DFT (r2SCAN) gives the nickel ruthenium phosphide NiRu$_{3}$P$_{4}$ in Pm an elastic tensor component C$_{44}$ of 95.3 GPa, an elastic tensor component C$_{55}$ of 96.4 GPa, an elastic tensor component C$_{66}$ of 81.4 GPa, an elastic tensor component C$_{15}$ of 4.8 GPa, an elastic tensor component C$_{25}$ of 12.3 GPa and an elastic tensor component C$_{35}$ of -6.6 GPa.
r²SCAN+U gives double perovskite Y$_{2}$CoMnO$_{6}$ an elastic tensor component C$_{44}$ of 114 GPa, an elastic tensor component C$_{55}$ of 82.8 GPa, an elastic tensor component C$_{66}$ of 82.7 GPa, an elastic tensor component C$_{15}$ of 0.5 GPa, an elastic tensor component C$_{25}$ of -6.6 GPa and an elastic tensor component C$_{35}$ of 10.9 GPa.
DFT (r2SCAN) predicts that Ag$_{2}$ZnAl$_{2}$ intermetallic in C2/c has an elastic tensor component C$_{11}$ of 104 GPa, an elastic tensor component C$_{12}$ of 79.9 GPa, an elastic tensor component C$_{13}$ of 81.6 GPa, an elastic tensor component C$_{22}$ of 176 GPa, an elastic tensor component C$_{23}$ of 70.0 GPa and an elastic tensor component C$_{33}$ of 169 GPa.
r²SCAN+rVV10 predicts that Ge1 S4 Sn2 in P2$_{1}$/c has an elastic tensor component C$_{44}$ of 14.9 GPa, an elastic tensor component C$_{55}$ of 12.1 GPa, an elastic tensor component C$_{66}$ of 14.6 GPa, an elastic tensor component C$_{15}$ of -0.3 GPa, an elastic tensor component C$_{25}$ of 0.2 GPa and an elastic tensor component C$_{35}$ of -4.5 GPa.
r²SCAN+rVV10 gives the gold scandium tin telluride AuScSnTe$_{3}$ in P2$_{1}$/m an elastic tensor component C$_{46}$ of -4.3 GPa.
r²SCAN+rVV10 gives the indium tin antimonide InSnSb in P6$_{3}$mc an elastic tensor component C$_{11}$ of 63.7 GPa, an elastic tensor component C$_{12}$ of 27.3 GPa, an elastic tensor component C$_{13}$ of 28.2 GPa, an elastic tensor component C$_{33}$ of 63.8 GPa and an elastic tensor component C$_{44}$ of 32.3 GPa.
r²SCAN+U gives Ni7UO2(BO4)2(BO3)2 in Pnnm an elastic tensor component C$_{11}$ of 323 GPa, an elastic tensor component C$_{12}$ of 120 GPa, an elastic tensor component C$_{13}$ of 128 GPa, an elastic tensor component C$_{22}$ of 250 GPa, an elastic tensor component C$_{23}$ of 125 GPa and an elastic tensor component C$_{33}$ of 301 GPa.
DFT (r2SCAN) gives Al1 C2 Ge1 Hf4 in P$\bar{6}$m2 an elastic tensor component C$_{11}$ of 299 GPa, an elastic tensor component C$_{12}$ of 75.9 GPa, an elastic tensor component C$_{13}$ of 86.9 GPa, an elastic tensor component C$_{33}$ of 284 GPa and an elastic tensor component C$_{44}$ of 116 GPa.
DFT (r2SCAN) gives P2 Rh1 Si3 in P1 an elastic tensor component C$_{24}$ of -37.5 GPa, an elastic tensor component C$_{25}$ of -22.5 GPa, an elastic tensor component C$_{26}$ of 14.3 GPa, an elastic tensor component C$_{34}$ of 10.2 GPa, an elastic tensor component C$_{35}$ of 12.1 GPa and an elastic tensor component C$_{36}$ of -9.7 GPa.
r²SCAN+rVV10 predicts that the indium titanium selenide InTi$_{3}$Se$_{6}$ in R$\bar{3}$ has an elastic tensor component C$_{11}$ of 97.0 GPa, an elastic tensor component C$_{12}$ of 22.7 GPa, an elastic tensor component C$_{13}$ of 8.9 GPa, an elastic tensor component C$_{33}$ of 24.3 GPa, an elastic tensor component C$_{44}$ of 9.3 GPa and an elastic tensor component C$_{14}$ of -0.1 GPa.
r²SCAN+rVV10 gives CsBiCl14 in P1 an elastic tensor component C$_{24}$ of 0.0 GPa, an elastic tensor component C$_{25}$ of 1.3 GPa, an elastic tensor component C$_{26}$ of 2.5 GPa, an elastic tensor component C$_{34}$ of -0.8 GPa, an elastic tensor component C$_{35}$ of 0.4 GPa and an elastic tensor component C$_{36}$ of -0.2 GPa.
DFT (r2SCAN) predicts that C1 N2 O2 Ti5 in R$\bar{3}$m has an elastic tensor component C$_{11}$ of 450 GPa, an elastic tensor component C$_{12}$ of 139 GPa, an elastic tensor component C$_{13}$ of 170 GPa, an elastic tensor component C$_{33}$ of 414 GPa, an elastic tensor component C$_{44}$ of 156 GPa and an elastic tensor component C$_{14}$ of 28.0 GPa.
DFT (r2SCAN) predicts that Ga3Al5 in Cmmm has an elastic tensor component C$_{44}$ of 21.0 GPa, an elastic tensor component C$_{55}$ of 20.6 GPa and an elastic tensor component C$_{66}$ of 21.7 GPa.
DFT (r2SCAN) gives Mg3ZrCu4 in R-3m an elastic tensor component C$_{11}$ of 163 GPa, an elastic tensor component C$_{12}$ of 51.0 GPa, an elastic tensor component C$_{13}$ of 47.9 GPa, an elastic tensor component C$_{33}$ of 169 GPa, an elastic tensor component C$_{44}$ of 30.9 GPa and an elastic tensor component C$_{14}$ of -19.1 GPa.
DFT (r2SCAN) gives post-perovskite MgSiO$_{3}$ an elastic tensor component C$_{11}$ of 629 GPa, an elastic tensor component C$_{12}$ of 39.7 GPa, an elastic tensor component C$_{13}$ of 84.5 GPa, an elastic tensor component C$_{22}$ of 437 GPa, an elastic tensor component C$_{23}$ of 109 GPa and an elastic tensor component C$_{33}$ of 505 GPa.
DFT (r2SCAN) gives Sc$_{5}$Ga intermetallic in Cmmm an elastic tensor component C$_{44}$ of 53.8 GPa, an elastic tensor component C$_{55}$ of 53.6 GPa and an elastic tensor component C$_{66}$ of 55.7 GPa.
DFT (r2SCAN) predicts that Pd$_{5}$CuZn$_{6}$ intermetallic in Cmmm has an elastic tensor component C$_{44}$ of 81.0 GPa, an elastic tensor component C$_{55}$ of 81.6 GPa and an elastic tensor component C$_{66}$ of 74.9 GPa.
DFT (r2SCAN) predicts that the scandium germanide Sc$_{3}$Ge$_{4}$ in Cmcm has an elastic tensor component C$_{11}$ of 150 GPa, an elastic tensor component C$_{12}$ of 56.4 GPa, an elastic tensor component C$_{13}$ of 60.1 GPa, an elastic tensor component C$_{22}$ of 174 GPa, an elastic tensor component C$_{23}$ of 55.8 GPa and an elastic tensor component C$_{33}$ of 148 GPa.
r²SCAN+rVV10 gives Ge1 Te4 Y5 in I4/m an elastic tensor component C$_{16}$ of 18.4 GPa.
DFT (r2SCAN) gives the lanthanum rhodium fluoride LaRhF$_{6}$ in R$\bar{3}$ an elastic tensor component C$_{11}$ of 27.0 GPa, an elastic tensor component C$_{12}$ of 4.6 GPa, an elastic tensor component C$_{13}$ of 16.2 GPa, an elastic tensor component C$_{33}$ of 49.3 GPa, an elastic tensor component C$_{44}$ of 24.6 GPa and an elastic tensor component C$_{14}$ of -8.4 GPa.
DFT (r2SCAN) gives Ag1 Bi1 O8 S2 in R$\bar{3}$ an elastic tensor component C$_{15}$ of -1.9 GPa.
DFT (r2SCAN) gives B3 Ca1 H1 O6 in Pna2$_{1}$ an elastic tensor component C$_{44}$ of 57.4 GPa, an elastic tensor component C$_{55}$ of 47.0 GPa and an elastic tensor component C$_{66}$ of 57.0 GPa.
r²SCAN+rVV10 predicts that C4H3BF2LiNO4 in #62 has an elastic tensor component C$_{11}$ of 29.5 GPa, an elastic tensor component C$_{12}$ of 12.9 GPa, an elastic tensor component C$_{13}$ of 11.1 GPa, an elastic tensor component C$_{22}$ of 34.0 GPa, an elastic tensor component C$_{23}$ of 10.1 GPa and an elastic tensor component C$_{33}$ of 22.2 GPa.
DFT (r2SCAN) predicts that CaB2S4 in R-3 has an elastic tensor component C$_{15}$ of 1.1 GPa.